According to PET-MAD-S 1.6 (machine-learned potential), Ti3P2S3 (space group P-62m) (-0.5% biaxial strain in the (0001) plane) has an energy relative to the unstrained cell of 0.957 meV/atom and a mean in-plane stress, positive in tension of -1.812 GPa.
According to MACE-MPA-0 (machine-learned potential), monoclinic ruthenium iridium oxide (Ru3IrO8) (space group C2/m, monoclinic) ((001) biaxial strain, ε = -1.5%) has an energy relative to the unstrained cell of 3.612 meV/atom and a mean in-plane stress, positive in tension of -3.430 GPa.